Formula  System  Functional  Remark  Result
hexagonal GeO₂  diffusion of interstitial sulfur, path: the lowest for long-range travel, charge +2  PBEsol  a rival form or path lies close; not checked against measurements  ΔP_min, lowest principal value of the transition-state elastic dipole tensor less the orientational average of the ground-state one (P > 0 for expansion) -6.7 eV; intermediate principal value of the saddle-point elastic dipole tensor relative to the orientation-averaged ground state (positive = expansive) -2.4 eV; largest eigenvalue of ΔPij = Pij(saddle) − ⟨Pij(ground state)⟩ averaged over orientations (positive for lattice expansion) 4.5 eV
bulk AlP (F-43m) in which S substitutes for 6.25% of the P (N_S = 1.5×10²¹ cm⁻³)  periodic array of neutral dopants, at the undoped r2SCAN lattice, no spin-orbit coupling  LAK on r2SCAN geometries  not checked against measurements  n/ND 1